DFT results

We ran r2SCAN+rVV10 on HfRhPb (Pnma) and found that its electronic DOS in a window of about ±0.4 eV centered on the Fermi energy is 0.521 states/eV per atom.

We ran r²SCAN on Pt2GeSn (Amm2) and found that its electronic DOS in a window of about ±0.4 eV centered on the Fermi energy is 0.392 states/eV per atom and its total energy with respect to the Pmmn-ordered phase is 32.97 meV atom⁻¹.

We ran HSEsol+SOC on TaNi (Pmma) and found that its electronic DOS in a window of about ±0.4 eV centered on the Fermi energy is 0.645 states/eV per atom.

We ran PBEsol on Y3Sc2SiTe5 (C2/m) (-0.8% biaxial strain in the (010) plane) and found that its electronic DOS in a window of about ±0.4 eV centered on the Fermi energy is 0.282 states/eV per atom, its elastic strain energy is 1.594 meV atom⁻¹ and its mean in-plane normal stress in the tension-positive convention is -1.173 GPa.

When La5Cd2Sn (I4/mcm) (under biaxial strain of -3.6% in the (001) plane) is calculated with PBEsol, the electronic DOS in a window of about ±0.4 eV centered on the Fermi energy is 1.381 states/eV per atom, the elastic strain energy is 15.38 meV atom⁻¹ and the mean in-plane normal stress in the tension-positive convention is -1.586 GPa.

When Sn3C4 (C2/m) is calculated with AM05, the electronic DOS in a window of about ±0.4 eV centered on the Fermi energy is 0.084 states/eV per atom.

When In3S4 (Fd-3m) (uniaxial strain ∥ [001]: +0.5%) is calculated with r²SCAN, the electronic DOS in a window of about ±0.4 eV centered on the Fermi energy is 0.329 states/eV per atom, the elastic strain energy is 0.055 meV atom⁻¹ and the uniaxial stress σ (positive in tension) is 0.145 GPa.

When Ga2B4N5As (P3m1) (cell parameters taken from Ga2B4N5P) is calculated with LDA, the electronic DOS in a window of about ±0.4 eV centered on the Fermi energy is 0.235 states/eV per atom.

We ran HISS on Co4Pd5PtNi2 (P1) (ordered P1 structure with 35% unlike-atom pairs) (remark: doubtful: the cells may be in different spin or electronic states, so their differences needn't come from the stated change) and found that its electronic DOS in a window of about ±0.4 eV centered on the Fermi energy is 0.266 states/eV per atom, its electron spin polarization in an energy window around EF is -17.42 % and its highest spin moment of any atom is 2.464 μ_B.

We ran HSEsol on Ti2RuNi2Si5 (P4mm) and found that its electronic DOS in a window of about ±0.4 eV centered on the Fermi energy is 0.307 states/eV per atom.

We ran r²SCAN on Zr2Fe2Ir4CoNi3Ga4 (Fmm2) and found that its electronic DOS in a window of about ±0.4 eV centered on the Fermi energy is 0.498 states/eV per atom, its electron spin polarization in an energy window around EF is -1.87 % and its highest spin moment of any atom is 2.955 μ_B.

When HfTi2Cu4Si4 (Imm2) is calculated with PBEsol, the electronic DOS in a window of about ±0.4 eV centered on the Fermi energy is 0.510 states/eV per atom.

When IrCr2SbO8 (Cmmm) (cell parameters taken from IrCr2BiO8) is calculated with r²SCAN (remark: doubtful), the electronic DOS in a window of about ±0.4 eV centered on the Fermi energy is 0.204 states/eV per atom, the electron spin polarization in an energy window around EF is 81.26 % and the highest spin moment of any atom is 2.716 μ_B.

We ran PBEsol+SOC on Mn2RuGa (P4/mmm) (at 8 GPa) and found that its electronic DOS in a window of about ±0.4 eV centered on the Fermi energy is 0.727 states/eV per atom, its highest spin moment of any atom is 2.918 μ_B and its largest magnitude of the atomic orbital moment μL is 0.021 μ_B.

We ran PBEsol+SOC on Sc5Co4Sb (P4/mmm) (spins ferromagnetic) and found that its electronic DOS in a window of about ±0.4 eV centered on the Fermi energy is 0.568 states/eV per atom, its highest spin moment of any atom is 0.346 μ_B and its largest magnitude of the atomic orbital moment μL is 0.013 μ_B.

When Y8Te3 (R-3m) (at 4 GPa) is calculated with AM05, the electronic DOS in a window of about ±0.4 eV centered on the Fermi energy is 1.096 states/eV per atom.

When Sc4Mn2Fe2Si3Ge (Pm) (under biaxial strain of +1.5% in the (010) plane) is calculated with PBEsol, the electronic DOS in a window of about ±0.4 eV centered on the Fermi energy is 0.722 states/eV per atom, the electron spin polarization in an energy window around EF is -2.90 %, the highest spin moment of any atom is 1.516 μ_B, the elastic strain energy is 2.620 meV atom⁻¹ and the mean in-plane normal stress in the tension-positive convention is 1.986 GPa.

We ran HSE06 on Zr2CrWTa4C8 (P-1) (under biaxial strain of -3% in the (001) plane) and found that its electronic DOS in a window of about ±0.4 eV centered on the Fermi energy is 0.215 states/eV per atom, its electron spin polarization in an energy window around EF is -7.75 %, its highest spin moment of any atom is 2.456 μ_B, its elastic strain energy is 44.73 meV atom⁻¹ and its mean in-plane normal stress in the tension-positive convention is -22.24 GPa.

We ran HSE06 on TaNb2Mo8 (C2/m) and found that its electronic DOS in a window of about ±0.4 eV centered on the Fermi energy is 0.403 states/eV per atom.

When FePb4 (P4/mcc) is calculated with r²SCAN (remark: doubtful), the electronic DOS in a window of about ±0.4 eV centered on the Fermi energy is 0.523 states/eV per atom and the maximum zone-centre phonon frequency ω_max of the modelled cell is 163.2 1/cm.

We ran MGGAC on W2Mo2CrN5 (P3m1) (P = 15 GPa) and found that its electronic DOS in a window of about ±0.4 eV centered on the Fermi energy is 0.647 states/eV per atom.

We ran LDA on TaTiAl10 (R-3) (under biaxial strain of -1.5% in the (11-20) plane) and found that its electronic DOS in a window of about ±0.4 eV centered on the Fermi energy is 0.447 states/eV per atom.

We ran r2SCAN+rVV10 on LiMnAsO (Pmma) and found that its electronic DOS in a window of about ±0.4 eV centered on the Fermi energy is 0.089 states/eV per atom and its highest spin moment of any atom is 3.084 μ_B.

When FeCdSi5 (Ama2) is calculated with optPBE-vdW, the electronic DOS in a window of about ±0.4 eV centered on the Fermi energy is 0.528 states/eV per atom.

When BaMo2O5 (C2/m) (cell parameters taken from BaTi2O5) is calculated with PBEsol, the electronic DOS in a window of about ±0.4 eV centered on the Fermi energy is 0.414 states/eV per atom.

We ran HSE12s on Cu4Ag2PdIn3Sn2 (Pm) (uniaxial ε_[001] = +3%, ε⊥ = 0) and found that its electronic DOS in a window of about ±0.4 eV centered on the Fermi energy is 0.297 states/eV per atom.

We ran HSE06 on MgNi2Ga (Fm-3m) and found that its electronic DOS in a window of about ±0.4 eV centered on the Fermi energy is 0.446 states/eV per atom.

We ran HSE06 on Zr6FeCu5 (Immm) (cell parameters taken from Zr6FeCd5) and found that its electronic DOS in a window of about ±0.4 eV centered on the Fermi energy is 0.573 states/eV per atom, its electron spin polarization in an energy window around EF is 3.08 % and its highest spin moment of any atom is 2.809 μ_B.

We ran PBEsol on Cu2CdSnSe4 (Amm2) and found that its electronic DOS in a window of about ±0.4 eV centered on the Fermi energy is 0.309 states/eV per atom and its total energy with respect to the I-42m-ordered phase is 42.34 meV atom⁻¹.

We ran optPBE-vdW on VW3Se8 (Pmm2) and found that its electronic DOS in a window of about ±0.4 eV centered on the Fermi energy is 0.355 states/eV per atom.

We ran r²SCAN on VMo3S7Se (P3m1) (cell parameters taken from TaMo3S7Se) and found that its electronic DOS in a window of about ±0.4 eV centered on the Fermi energy is 0.113 states/eV per atom, its electron spin polarization in an energy window around EF is -37.44 % and its highest spin moment of any atom is 0.981 μ_B.

When TiV3Co8 (P-4m2) (cell parameters taken from TiV3Cr8) is calculated with PBEsol, the electronic DOS in a window of about ±0.4 eV centered on the Fermi energy is 1.719 states/eV per atom, the electron spin polarization in an energy window around EF is -15.03 % and the highest spin moment of any atom is 1.105 μ_B.